Simulation summary

r2SCAN+rVV10 gives the band of the skeletal bend at B bonded to two F and Mo (the higher in wavenumber of 2 such; one mode per cell) at the reacting site before the step F* + BF2* → BF3 (earlier: BF3 dissociates at its bond to F) on pristine Mo(110) (1.1 nm² supercell) (remark: not checked against measurements) an infrared band strength per cell for out-of-plane polarisation of 9.0 km/mol.